PBEsol on HSE06 geometries gives Ir on Ti's site in tetragonal SrTiO3 (I4/mcm) (charge 0, spin 1/2, about C1 symmetry, nucleus: Ti with 6 O at 1.88 to 2.03 Å, 3.91 Å from the atom with the most spin, mean of 2 alike) (remark: some of the distortion may be the host's own) a net spin on the atom (in its Voronoi cell) of 0.005 electrons.
r2SCAN on HSE06 geometries predicts that a Ti dopant on a Si site paired with a P dopant on a Si site in β-Si3N4 (charge 0, spin 1/2, about C1 symmetry, nucleus: Si with 4 N at 1.67 to 1.76 Å, 2.95 Å from the atom with the most spin) has a net spin on the atom (in its Voronoi cell) of 0.006 electrons.